Simulation summary

HSEsol run on intermetallic MgYAu2Zn2 [P-3m1] finished: N(E) within ~0.2 eV of E_F = 0.381 states/eV per atom
DFT-r2SCAN run on intermetallic SrSn3 [R-3m], yttrium incorporated on the strontium sublattice (site 1 of 2), 1 in 8 (remark: doubtful: the cells may differ in a second way, such as a distortion that only some of them made, so their differences needn't come from the stated change) finished: N(E) within ~0.4 eV of E_F = 0.367 states/eV per atom
PET-OMAD-S+D3(BJ) (machine-learned potential) run on InGa5Se5S [Cm] finished: Voigt–Reuss–Hill shear modulus = 22.76 GPa, VRH Young's modulus = 56.97 GPa, Hill-averaged Poisson ratio = 0.252
DFT-r2SCAN run on intermetallic Ti2Co4Al3 [P-3m1], neutral titanium on the cobalt site (8-fold site), 36-atom cell, from the pure elements finished: energy of formation = 1.75 eV
HSE03 run on intermetallic NbWCr2 [P4/mmm], hafnium incorporated on the tungsten sublattice, 1 in 8 finished: N(E) within ~0.4 eV of E_F = 0.628 states/eV per atom
r2SCAN+rVV10 run on MgFeSn2O6 (magnesium iron tin oxide) [R3], neutral tin vacancy (site 1 of 2), 40-atom cell, from the pure elements (remark: doubtful: it includes the strain energy of another functional's geometry) finished: energy of formation = 0.63 eV
DFT-PBEsol run on MgZn4Se5 [I-4], (100) surface, 18.0 Å film finished: calculated VBM–CBM gap = 1.15 eV
SCAN+rVV10 run on intermetallic MgTiIrRh [F-43m] finished: N(E) within ~0.4 eV of E_F = 0.203 states/eV per atom